NbS2H (space group R3m, no. 160) by HSE06+D3 → computed direct band gap 2.876 eV
Rb2ScAgF6 (space group I4/mmm, no. 139), O-for-F substitution, substituted fraction x = 1/18 by DFT-r2SCAN → total spin magnetic moment of the cell 0.953 Bohr magnetons, maximum local spin moment 0.481 Bohr magnetons
Sr2IrZn (space group R3m), (11-20) surface, 10.8 Å film by DFT-PBEsol → DOS within ~0.2 eV of E_F 0.651 states/eV per atom
ZrTi3NbN5 (space group R3m, no. 160), neutral Nb on the Ti site (site 1 of 3), 40-site supercell by DFT-HSE06 (remark: doubtful: the cells may differ in a second way, such as a distortion that only some of them made, so their differences needn't come from the stated change) → DOS within ~0.4 eV of E_F 0.316 states/eV per atom
Nb2CSTe (space group P3m1, no. 156), free-standing 2D crystal, 1 layer thick by HSE06+D3(BJ) → computed band-gap energy 0.00 eV
ordered ScHf0.5Zr0.5IrCo (space group P-4m2, no. 115) by PET-OMat-S (machine-learned potential) → average volume per atom 16.7 Å3/atom
Ni3In4 (space group C2/m, no. 12), (001) surface plane, 9.8 Å slab by DFT-HSE06 → computed band-gap energy 0.00 eV
InGaO3 (space group Cmc2_1, no. 36) by DD-r2SCANH → computed band-gap energy 4.12 eV; vs experiment: InGaO3 (β-Ga2O3 type, C2/m): band gap = 3.3 eV (approximate)
Na2AgCl3 (space group I4/mmm, no. 139), (110) surface plane, 11.1 Å slab by DFT-HSE06 → average nearest-neighbor distance 2.757 angstrom, film thickness t from the outermost nuclear positions 8.550 angstrom, closest atom–atom distance 2.738 angstrom
HfPtPd2Te8 (space group P3m1, no. 156), neutral Te-site vacancy (site 1 of 8), 36-site supercell by r2SCAN-L → DOS within ~0.4 eV of E_F 0.403 states/eV per atom
Cs3H2F (space group P-3m1, no. 164) by DD-RSH-CAM → computed largest energy gap near the Fermi level 5.542 eV, computed energy of the lowest unoccupied state relative to the highest occupied state 5.542 eV
InAl2NP2 (space group Imm2, no. 44) by DFT-PBEsol (remark: without LO-TO splitting) → highest-frequency Γ mode without LO–TO splitting 706 cm^-1
Na2CdSiSe4 (space group I-42m, no. 121), (001) surface plane, 9.9 Å slab by DFT (LDA) → E_vac − E_CBM 5.68 eV
Ag4InBi (space group F-43m, no. 216), Pb-for-In substitution, substituted fraction x = 1/4 by PET-MAD-S 1.6 (machine-learned potential) → ΔE_sub -0.10 eV
TaWSe3Te (space group Imm2, no. 44), neutral interstitial Cu, 24-site supercell by SOGGA11 → DOS within ~0.4 eV of E_F 0.267 states/eV per atom
ZnSnBi2 (space group I-42d, no. 122), Pb-for-Sn substitution, substituted fraction x = 1/8 by DFT-HSE06 → DOS within ~0.4 eV of E_F 0.084 states/eV per atom
LiFeSi2O6 pyroxene (space group C2/c, no. 15), (001) surface plane, 9.9 Å slab by DFT-PBEsol (remark: not the ground state) → maximum local spin moment 3.656 Bohr magnetons
Ni2Pd3AuZn6 (space group I4mm) by DFT (LDA) (remark: doubtful: it includes the strain energy of another functional's geometry) → formation energy per atom -0.40 eV per atom
FeAgCuO4 (space group Imma, no. 74), neutral Ag-site vacancy, 28-site supercell by DFT-PBEsol → DOS within ~0.4 eV of E_F 0.482 states/eV per atom, spin polarisation near the Fermi level -34.72 %, total spin magnetic moment of the cell 8.982 Bohr magnetons, maximum local spin moment 1.894 Bohr magnetons
anticotunnite Cs2S, (010) surface plane, 13.2 Å slab by HSE03 → ionization potential (IP) 3.03 eV
HfTaIr6 (space group Fm-3m, no. 225) by DFT-r2SCAN → average volume per atom 15.1 Å3/atom
NaIO3 (space group Pnma), neutral Na vacancy, 40-atom cell by DFT-HSE06 → computed largest energy gap near the Fermi level 2.519 eV, computed energy of the lowest unoccupied state relative to the highest occupied state 2.383 eV, total spin magnetic moment of the cell 1 Bohr magnetons, maximum local spin moment 0.467 Bohr magnetons
ZrNb2N (space group P4/nmm, no. 129), (100) surface plane, 8.2 Å slab by DFT-PBEsol → work function Φ 3.48 eV
ordered Rb0.8K0.2F (space group I4/mmm, no. 139), (100) surface plane, 7.9 Å slab by r2SCAN+SOC → surface energy γ 0.38 J m⁻²
Zr3AuC (space group Cmcm, no. 63), (110) surface plane, 12.9 Å slab by AM05 → DOS within ~0.2 eV of E_F 0.704 states/eV per atom
Ba2Sr2Ca3 (space group R-3m, no. 166) by r2SCAN+SOC → DOS within ~0.4 eV of E_F 1.392 states/eV per atom
AuAl (space group Pnma, no. 62), (100) surface plane, 12.4 Å slab by r2SCAN+SOC (remark: doubtful) → DOS within ~0.2 eV of E_F 0.317 states/eV per atom
La2AlSi (space group P2_1/m, no. 11), (100) surface plane, 11.7 Å slab by AM05 → work function Φ 2.72 eV
Sc3BiSe6 (space group P2_1/m, no. 11) by SCAN (remark: doubtful: it includes the strain energy of another functional's geometry) → formation energy per atom -1.46 eV per atom
Ti4InGeN2 (space group P-6m2, no. 187), (11-20) surface plane, 7.6 Å slab by DFT-r2SCAN → surface energy γ 1.89 J m⁻²
Ni7Cu2 (space group P-31m, no. 162), (11-20) surface plane, 4.3 Å slab by SevenNet-l3i5 (machine-learned potential) → surface energy γ 2.00 J m⁻²
CaSn2O4 (space group Imma, no. 74), Sb-for-Sn substitution (6-fold site), substituted fraction x = 1/8 by DFT-HSE06 → computed largest energy gap near the Fermi level 1.791 eV, computed energy of the lowest unoccupied state relative to the highest occupied state 0.000 eV